With DFT-HSE06, we obtain for the CsNa<sub>2</sub>F<sub>3</sub> (0 1 0) surface (Immm) (6.9 Å thick film) a ⟨d<sub>NN</sub>⟩ of 2.359 Å, a vertical distance between the film's topmost and bottommost nuclei of 4.614 Å and a shortest interatomic contact of 2.184 Å.
Calculations on a neutral N interstitial in Mg<sub>2</sub>Rh (Cmcm) (periodic cell with 36 atoms) with DFT-r2SCAN yield a maximum atomic displacement in the host lattice of 0.333 Å.
With HSE06+D3(BJ), we obtain for HfZrTi<sub>2</sub>Sn<sub>2</sub>S<sub>12</sub> (P1) a theoretical energy band gap of 1.26 eV.
Calculations on a neutral W vacancy in Ta2W2VC5 (I4/mmm) (50-atom cell) with DFT-r2SCAN yield a D(E) averaged from about 0.4 eV below to about 0.4 eV above E<sub>F</sub> of 0.383 states/eV per atom, a near-E<sub>F</sub> spin polarization of 3.50 %, a net spin magnetic moment per cell of 1.34 μ_B and a largest atomic spin magnetic moment of 1.058 μ_B.
Calculations on a substitutional Cl impurity at the F site in SrCrF<sub>4</sub> (I4/mcm) (on 1 of 16 sublattice sites) with LDA+U yield a net spin magnetic moment per cell of 16 μ_B and a largest atomic spin magnetic moment of 3.808 μ_B.
With r2SCAN+D3(BJ), we obtain for 2H beta-gallium selenide a lattice parameter a of 3.756 Å and a unit-cell parameter c of 16.11 Å. In the lab, it shows a = 3.755 Å (β (GaS type), β assignment uncertain).
Calculations on the Y<sub>6</sub>As<sub>5</sub>Bi (0 1 0) surface (C2/m) (6.2 Å thick film) with DFT-HSE06 yield a theoretical energy band gap of 0.00 eV.
With PET-OMat-S (machine-learned potential), we obtain for a substitutional Si impurity at the Ga site (site 3 of 3) in YCu<sub>6</sub>Ga<sub>6</sub> (C2/m) (on 1 of 12 sublattice sites) an energy of substitution of 0.20 eV.
Calculations on the (100) surface of Ir3Co (I4/mmm) (7.5 Å film) with DFT-PBEsol yield a work function of 5.42 eV.
With DFT-PBEsol, we obtain for As substituting for P in KH2CoPO5 (Pmn21) (1 in 4) a net spin magnetic moment per cell of 12 μ_B and a largest atomic spin magnetic moment of 2.540 μ_B.
With DFT-PBEsol, we obtain for Zr<sub>3</sub>RuRh<sub>2</sub> (P-3m1) a bulk elastic modulus of 187 GPa.
With DFT (LDA), we obtain for the MgCdZn<sub>2</sub>Te<sub>4</sub> (11-20) surface (P3m1) (6.6 Å thick film) (remark: doubtful: it includes the strain energy of another functional's geometry) a surface energy γ of 0.41 J/m².